Calculated properties

According to r2SCAN+U, Ba2CoGe2O7 (P-421m) (at 600 K) has an ω at 50% κ_ph accumulation (100 nm grains) of 44 cm⁻¹ and an ω at 90% κ_ph accumulation (100 nm grains) of 363 cm⁻¹. At the r2SCAN level, Sb3O4Cl (P2/c, No. 13) (at T = 300 K) shows an ω at 50% κ_ph accumulation (100 nm grains) of 51 cm⁻¹ and an ω at 90% κ_ph accumulation (100 nm grains) of 340 cm⁻¹. At the r2SCAN level, BaPr2PdO5 (P4/mbm, No. 127) (at T = 300 K) shows an ω at 50% κ_ph accumulation (100 nm grains) of 94 cm⁻¹ and an ω at 90% κ_ph accumulation (100 nm grains) of 318 cm⁻¹. According to r2SCAN+U, CsCr(CO3)2 (R-3) (at 600 K) has an ω at 50% κ_ph accumulation (100 nm grains) of 90 cm⁻¹ and an ω at 90% κ_ph accumulation (100 nm grains) of 264 cm⁻¹. According to r2SCAN, Na5ReO6 (C2/m, No. 12) (at T = 300 K) has an ω at 50% κ_ph accumulation (100 nm grains) of 81 cm⁻¹ and an ω at 90% κ_ph accumulation (100 nm grains) of 297 cm⁻¹. According to r2SCAN, CrN (P63/mmc) (at 300 K) has an ω at 50% κ_ph accumulation (100 nm grains) of 203 cm⁻¹ and an ω at 90% κ_ph accumulation (100 nm grains) of 334 cm⁻¹. At the r2SCAN level, beta-lead dioxide (P4_2/mnm, No. 136) (at T = 300 K) shows an ω at 50% κ_ph accumulation (100 nm grains) of 83 cm⁻¹ and an ω at 90% κ_ph accumulation (100 nm grains) of 207 cm⁻¹. At the r2SCAN+U level, CrVO3 (R-3, No. 148) (at T = 300 K) shows an ω at 50% κ_ph accumulation (100 nm grains) of 164 cm⁻¹ and an ω at 90% κ_ph accumulation (100 nm grains) of 304 cm⁻¹. At the r2SCAN+rVV10 level, Rb2PtSe2 (Immm, No. 71) (at T = 600 K) shows an ω at 50% κ_ph accumulation (100 nm grains) of 46 cm⁻¹ and an ω at 90% κ_ph accumulation (100 nm grains) of 109 cm⁻¹. According to r2SCAN, CaTe2O5 (P21/c) (at 300 K) has an ω at 50% κ_ph accumulation (100 nm grains) of 36 cm⁻¹ and an ω at 90% κ_ph accumulation (100 nm grains) of 224 cm⁻¹. At the r2SCAN level, ScAs3O9 (Cc) (at 600 K) shows an ω at 50% κ_ph accumulation (100 nm grains) of 41 cm⁻¹ and an ω at 90% κ_ph accumulation (100 nm grains) of 256 cm⁻¹. According to r2SCAN, TlCr3S5 (C2/m) (at 300 K) has an ω at 50% κ_ph accumulation (100 nm grains) of 129 cm⁻¹ and an ω at 90% κ_ph accumulation (100 nm grains) of 209 cm⁻¹. At the r2SCAN+rVV10 level, CdInPSe (R3m, No. 160) (at T = 600 K) shows an ω at 50% κ_ph accumulation (100 nm grains) of 52 cm⁻¹ and an ω at 90% κ_ph accumulation (100 nm grains) of 97 cm⁻¹. At the r2SCAN+rVV10 level, K4ZnP2 (R-3m, No. 166) (at T = 300 K) shows an ω at 50% κ_ph accumulation (100 nm grains) of 45 cm⁻¹ and an ω at 90% κ_ph accumulation (100 nm grains) of 103 cm⁻¹. At the r2SCAN level, Y3BiO7 (P-1, No. 2) (at T = 600 K) shows an ω at 50% κ_ph accumulation (100 nm grains) of 58 cm⁻¹ and an ω at 90% κ_ph accumulation (100 nm grains) of 311 cm⁻¹. According to r2SCAN, Ca2InOsO6 (P21/c) (at 600 K) has an ω at 50% κ_ph accumulation (100 nm grains) of 75 cm⁻¹ and an ω at 90% κ_ph accumulation (100 nm grains) of 291 cm⁻¹.